{"formula": "MnCrF7", "sg": "P21/c, No. 14", "xc": "r²SCAN+U+rVV10", "calculated density [g cm⁻³]": 3.91, "decomposition energy ΔEd (compound minus competing phases) [meV/atom]": 7}
{"formula": "Ti6Cr6SnGe5", "sg": "P-62m, No. 189", "xc": "r²SCAN", "G-modulus [GPa]": 76, "Young's modulus [GPa]": 188}
{"formula": "NiCo3F12", "sg": "C2/c, No. 15", "xc": "r²SCAN+U", "bulk modulus B [GPa]": 39}
{"formula": "full-Heusler Fe2VGa", "xc": "r²SCAN", "calculated bandgap [eV]": 0.00}